* Al4CoFe3Mn4 (I4mm): PBEsol volume 11.4 Å³/atom
* Mo2TaS6 (Cm): r2SCAN+D3(BJ) volume 18.2 Å³/atom
* AgPd4 (Immm): r2SCAN volume 15.4 Å³/atom
* Cd3MgS2Se2 (Cm): PBEsol volume 25.8 Å³/atom
* GaGeTe3 (P-31m): HSE06+D3(BJ) volume 28.0 Å³/atom
* Pt3B2 (R-3c): HSE06 volume 12.1 Å³/atom
* Mg3Ag2Y2 (C2/m): HSE06 volume 23.5 Å³/atom
* Hf6Zn7 (R-3m): SevenNet-0 (machine-learned potential) volume 17.4 Å³/atom
* dittmarite-type KH2NiPO5: PBEsol volume 10.6 Å³/atom
* CoTi (Cmcm): SevenNet-0 (machine-learned potential) volume 13.4 Å³/atom
* Sb2SSe2 (Cm): r2SCAN+D3(BJ)+SOC volume 26.1 Å³/atom
* Al2AuCuTa8 (P422): PBEsol volume 16.8 Å³/atom
* CuAg3Co2 (P3m1): SevenNet-0 (machine-learned potential) volume 14.7 Å³/atom
* Pd7Nb (Fmmm): MACE-MPA-0 (machine-learned potential) volume 15.6 Å³/atom
* La4RuIr (Cmmm): r2SCAN+SOC volume 32.9 Å³/atom
* Cu2PbSr3O4F4 (Amm2): PBEsol volume 14.3 Å³/atom